Computed values

crystal & case & functional & remark & result \\
\hline
gas-phase reaction GeCpMe3 → GeMe3 + Cp & - & ωB97M(2)//PBE0-D3(BJ) & not checked against measurements & ΔH$_{diss}$(298 K) of the bond 282.3 kJ/mol \\
gas-phase reaction SnH2I2 → SnH2I + I & - & ωB97M-V//PBE0-D3(BJ) & - & ΔH$_{diss}$(298 K) of the bond 247.0 kJ/mol; ΔG$_{rxn}$ at 298 K and 1 bar 206 kJ/mol; ΔG$_{rxn}$ at 500 K and 1 bar 178 kJ/mol; ΔG$_{rxn}$ at 700 K and 1 bar 149 kJ/mol \\
gas-phase reaction Pb(NMe2)3 → Pb(NMe2)2 + NMe2 & - & PBE0-D3(BJ) & not checked against measurements & ΔH$_{diss}$(298 K) of the bond 63.9 kJ/mol; molar reaction entropy Δ_rS_m at 298 K and 1 bar 180 J/(mol K) \\
gas-phase reaction SiF4(thf) → SiF4 + THF & thf: tetrahydrofuran & ωB97M(2)//PBE0-D3(BJ) & not checked against measurements & ΔH$_{diss}$(298 K) of the bond 21.9 kJ/mol \\
gas-phase reaction TiCl3(OH) → TiCl2(OH) + Cl & - & PBE0-D3(BJ) & - & ΔH$_{diss}$(298 K) of the bond 376.8 kJ/mol; molar reaction entropy Δ_rS_m at 298 K and 1 bar 137 J/(mol K) \\
gas-phase reaction SnF3(OH) → SnF2(OH) + F & - & CCSD(T)//PBE0-D3(BJ) & - & ΔH$_{diss}$(298 K) of the bond 457.7 kJ/mol \\
gas-phase reaction Ba(NEt2)2 → Ba(NEt2) + NEt2 & - & ωB97M(2)//PBE0-D3(BJ) & not checked against measurements & ΔH$_{diss}$(298 K) of the bond 260.5 kJ/mol \\
gas-phase reaction WO2Br2 → WOBr2 + O & - & ωB97M-V//PBE0-D3(BJ) & not checked against measurements; unsure, as CCSD(T) disagrees; a ground state's spin is unsure & ΔH$_{diss}$(298 K) of the bond 650.5 kJ/mol; ΔG$_{rxn}$ at 298 K and 1 bar 603 kJ/mol; ΔG$_{rxn}$ at 500 K and 1 bar 571 kJ/mol; ΔG$_{rxn}$ at 700 K and 1 bar 540 kJ/mol \\